{"formula": "Mg3Y3AgCuZn", "sg": "P-6", "case": "neutral native Zn interstitial, supercell of 27 atoms", "xc": "HISS", "remark": "doubtful: a label or description may not fit the structure that was computed", "density of states within about 0.4 eV of the Fermi level [states/eV per atom]": 0.550}
{"formula": "manganese carbonate", "sg": "P2/c", "case": "B replacing C, 1 out of 6", "xc": "r2SCAN meta-GGA", "remark": "not the ground state", "net spin moment of the cell [μB]": 29, "largest spin moment on one atom [μB]": 4.380}
{"formula": "bismuth cobaltite", "sg": "Pnma", "case": "neutral O-site vacancy (2-fold site), supercell of 40 atoms", "xc": "DFT (PBEsol)", "mean outward shift of the defect site's first shell of neighbours [Å]": -0.011, "largest shift of a host atom [Å]": 0.155}
{"formula": "La2Cr2CSi2", "sg": "I4/mmm", "case": "(100) surface, thickness t = 7.9 Å", "xc": "HSE06 hybrid DFT", "work function [eV]": 2.87}
{"formula": "Ga3NPAs", "sg": "P3m1", "case": "S replacing As (site 1 of 2), 1 out of 8", "xc": "HSE06 hybrid DFT", "computed gap between filled and empty levels [eV]": 0.000}
{"formula": "Ta3VN4", "sg": "P-6m2", "case": "neutral native N interstitial, pure-element reservoirs, 32-atom supercell", "xc": "DFT (PBEsol)", "formation energy [eV]": 4.13}
{"formula": "LuHCl", "case": "C replacing H in a sheet, 1 out of 8", "xc": "DFT (PBEsol)", "net spin moment of the cell [μB]": 1, "largest spin moment on one atom [μB]": 0.185}
{"formula": "BaIr2Sn2", "sg": "P4/nmm", "case": "(100) surface, thickness t = 9.1 Å", "xc": "rev-vdW-DF2", "density of states within about 0.2 eV of the Fermi level [states/eV per atom]": 0.603}